Calculated properties

* aq. H₂O₂ oxidation of AlCl₂(H₂O)-AsH₂ (Al-As bond, AlAs cluster model), stepwise oxidation mechanism, 3 additional explicit waters, etchant concentration 1 mol/L: ωB97M-V/SMD//B3LYP-D4 (remark: this method missed its lab check; the change with temperature is unreliable; B3LYP-D4 and ωB97M-V disagree, so the saddle may be misplaced; probably too high, as this functional overestimates saddles with a long O-O bond; the metal has fewer neighbors than in many solids, so may react far more easily than its film; the metal may hold too few waters; ωB97M-V's barriers on metals are below measured ones) overall free-energy barrier ΔG‡ (80 °C, largest climb from the reactants or any earlier minimum) 87.3 kJ mol⁻¹, log₁₀(k_TST/s⁻¹) per bond (80 °C, [etchant] = 1 M) 0.0
* Si–H bond-breaking reaction of Si(SiH₃)₃–H, a cluster model for Si, with F⁻(aq), 4 additional explicit H₂O, etchant at 1 mol L⁻¹, associative reaction path: ωB97M-V/SMD//B3LYP-D4 (remark: this method missed its lab check; the change with temperature is unreliable) overall free-energy barrier ΔG‡ (80 °C, largest climb from the reactants or any earlier minimum) 129.8 kJ mol⁻¹, log₁₀(k_TST/s⁻¹) per bond (80 °C, [etchant] = 1 M) -6.3